Calculations on a (11-20) slab of In3NP2 in P3m1, no. 156 (5.9 Å slab) with PBEsol yield a theoretical band gap Eg of 0.58 eV.